DFT results

crystalline ZrF₄ in C2/c, etch reaction ZrF4(s) + 2 PMe3(g) → ZrF4(PMe3)2(g) | HSE06-D3(BJ)//r2SCAN+rVV10 (remark: only r2SCAN+rVV10 has a lab check's verdict) | overall reaction energy, normalised to the number of atoms removed 0.66 eV
crystalline MgCl₂ in R-3m, etch reaction MgCl2(s) + H(Me2amd)(g) → MgCl(Me2amd)(g) + HCl(g) (Me2amd = N,N'-dimethylacetamidinate) | ωB97M-V//r2SCAN+rVV10 (remark: only r2SCAN+rVV10 has a lab check's verdict) | overall reaction energy, normalised to the number of atoms removed 2.83 eV
crystalline ZrF₄ in C2/c, etch reaction ZrF4(s) + 4 NH3(g) → Zr(NH2)4(g) + 4 HF(g) | r2SCAN+rVV10 | overall reaction energy, normalised to the number of atoms removed 7.89 eV
fluorinated β-Ga2O3(010), with 11.6 F per nm², reaction Ga* + 3 F* + 2 HCOOH(g) → Ga vacancy + GaF(HCOO)2(g) + 2 HF(g) at a top Ga atom (originally bonded to 3 F and 2 O), 1.37 nm² cell | rev-vdW-DF2//r2SCAN+rVV10 (remark: r2SCAN+rVV10 missed its lab check on which materials etch; the surface is metastable, as it has a lower form) | overall reaction energy, normalised to the number of atoms removed 3.51 eV
sixfold-coordinated site on ScF₃(100), reaction Sc* + 3 F* + CH4(g) → Sc vacancy + ScF2(CH3)(g) + HF(g) at a top Sc atom (originally bonded to 6 F), 1.62 nm^2 surface supercell | RPBE//r2SCAN+rVV10 (remark: r2SCAN+rVV10 missed its lab check on which materials etch; includes a rearrangement of the surface; the vacancy's form may be peculiar to r2SCAN+rVV10) | overall reaction energy, normalised to the number of atoms removed 6.77 eV
NiF₂ (110), reaction Ni* + 2 F* + 2 CH4(g) → Ni vacancy + Ni(CH3)2(g) + 2 HF(g) at a top Ni atom (originally bonded to 5 F), 1.20 nm^2 surface supercell | ωB97M-V//r2SCAN+rVV10 (remark: r2SCAN+rVV10 missed its lab check on which materials etch; another spin state is close in energy) | overall reaction energy, normalised to the number of atoms removed 8.34 eV
AlOF in the amorphous phase, reaction Al* + 3 F* + 3 SiI4(g) → Al vacancy + AlI3(g) + 3 SiFI3(g) at a top Al atom (originally bonded to 4 F and 2 O), rebuilt surface structure, A_cell = 1.39 nm² | rev-vdW-DF2//r2SCAN+rVV10 (remark: r2SCAN+rVV10 missed its lab check on which materials etch; one site of one small amorphous model) | overall reaction energy, normalised to the number of atoms removed 4.18 eV
HfOF₂ in the amorphous phase, reaction Hf* + 4 F* + 3 Hhfac(g) → Hf vacancy + HfF(hfac)3(g) + 3 HF(g) at a top Hf atom (originally bonded to 6 F), 1.39 nm^2 surface supercell | HSE06-D3(BJ)//r2SCAN+rVV10 (remark: r2SCAN+rVV10 missed its lab check on which materials etch; one site of one small amorphous model) | overall reaction energy, normalised to the number of atoms removed 2.09 eV
surface-fluorinated α-Al₂O₃(0001), 15.3 F nm⁻², reaction Al* + 3 F* + 2 Zn(C2H5)2(g) → Al vacancy + AlF(C2H5)2(g) + 2 ZnF(C2H5)(g) at a top Al atom (originally bonded to 3 O and 3 F), 1.37 nm^2 surface supercell | RPBE//r2SCAN+rVV10 (remark: r2SCAN+rVV10 missed its lab check on which materials etch) | overall reaction energy, normalised to the number of atoms removed 3.68 eV
LaF₃ (0001), reaction La* + 3 F* + 2 CH3OH(g) → La vacancy + LaF(OCH3)2(g) + 2 HF(g) at a top La atom (originally bonded to 9 F), 1.33 nm^2 surface supercell | rev-vdW-DF2//r2SCAN+rVV10 (remark: r2SCAN+rVV10 missed its lab check on which materials etch) | overall reaction energy, normalised to the number of atoms removed 6.55 eV
NiCl2(10-14), reaction Ni* + 2 Cl* + CH3COOH(g) → Ni vacancy + NiCl(CH3COO)(g) + HCl(g) at a top Ni atom (originally bonded to 5 Cl), 1.44 nm² cell | HSE06-D3(BJ)//r2SCAN+rVV10 (remark: r2SCAN+rVV10 missed its lab check on which materials etch) | overall reaction energy, normalised to the number of atoms removed 3.48 eV
crystalline MgF₂ in P42/mnm, etch reaction MgF2(s) + NH3(g) → MgF2(NH3)(g) | ωB97M-V//r2SCAN+rVV10 (remark: only r2SCAN+rVV10 has a lab check's verdict) | overall reaction energy, normalised to the number of atoms removed 2.95 eV